Compound	Space group	Functional	Remark	ΔE_mix vs. P4/nmm KMgSb and P4/nmm KMgP [meV/atom]
orthorhombic ordered KMgSb0.5P0.5	Imma, No. 74	rev-vdW-DF2	doubtful: it includes the strain energy of another functional's geometry	22.75